With PBEsol, we obtain for Bi on the Ge site in ilmenite-type MnGeO3 (1 in 8) a net spin moment of the cell of 0.916 μB and a largest spin moment on one atom of 4.265 μB. Calculations on N on the O site in cubic spinel Ga2ZnO4 (12.5% N) with PBE yield a net spin moment of the cell of 1 μB and a largest spin moment on one atom of 0.407 μB. With LDA, we obtain for a neutral Al-site vacancy (4-fold site) in Al2GaB3N6 (Cm) (36-atom cell) (remark: doubtful: the moment doesn't fit the electron count, so bands are partly filled on this k-mesh) a net spin moment of the cell of 1.342 μB and a largest spin moment on one atom of 0.219 μB. Calculations on Mn on the Co site in C15 Co2Ta (Fd-3m) (1 in 16) with PBE (remark: doubtful) yield a net spin moment of the cell of 6.835 μB. Calculations on Zn on the Al site in AlGaN2 (P3m1) (11.1% Zn) with PW91 (remark: doubtful: a missing or small moment may come from starting with too little spin, or none) yield a net spin moment of the cell of 0.000 μB and a largest spin moment on one atom of 0.000 μB. With PBE, we obtain for neutral Te on the Zn site in ZnCd3Te2Se2 (Cmm2) (32-atom cell) (remark: doubtful) a net spin moment of the cell of 2 μB. Calculations on B on the Si site in TiMg2SiO6 (R3) (1 in 4) with PBEsol yield a net spin moment of the cell of 1 μB and a largest spin moment on one atom of 0.097 μB. Calculations on Zn on the In site (site 3 of 3) in In3ScO6 (R3) (1 in 12) with PBE yield a net spin moment of the cell of 1 μB and a largest spin moment on one atom of 0.119 μB. Calculations on neutral Se on the W site in MoWSe4 (P-6m2) (24-atom cell) with LDA yield a net spin moment of the cell of 0.001 μB and a largest spin moment on one atom of 0.000 μB. With PBE, we obtain for neutral Bi on the Se site in Bi2O2Se (I4/mmm) (25-atom cell) (remark: doubtful) a net spin moment of the cell of 1 μB and a largest spin moment on one atom of 0.281 μB. With PBEsol, we obtain for a neutral Sb-site vacancy (site 6 of 8) in Ga5In3Sb8 (Pm) (32-atom cell) (remark: doubtful) a net spin moment of the cell of 0.333 μB and a largest spin moment on one atom of 0.031 μB. Calculations on neutral interstitial O in WMoO6 (P4mm) (32-atom cell) with r²SCAN yield a net spin moment of the cell of 2 μB and a largest spin moment on one atom of 1.497 μB. Calculations on Sn on the Bi site in BiSbS2I2 (Pmc21) (1 in 4) with HSE06 (remark: doubtful) yield a net spin moment of the cell of 0.000 μB and a largest spin moment on one atom of 0.000 μB. With PBEsol, we obtain for a neutral Sb-site vacancy in BeNaSb (P63/mmc) (under -1.6% of biaxial strain in the (0001) plane, 24-atom cell) (remark: doubtful: the moment doesn't fit the electron count, so bands are partly filled on this k-mesh) a net spin moment of the cell of 0.844 μB and a largest spin moment on one atom of 0.046 μB. With PBE, we obtain for Se on the As site in wurtzite AlAs (P63mc) (1 in 18) (remark: doubtful) a net spin moment of the cell of 0.370 μB and a largest spin moment on one atom of 0.008 μB. With HSE06@PBE, we obtain for C on the N site in wurtzite AlN (P63mc) (under +0.75% of biaxial strain in the (0001) plane, 1 in 18) (remark: doubtful) a net spin moment of the cell of 1 μB.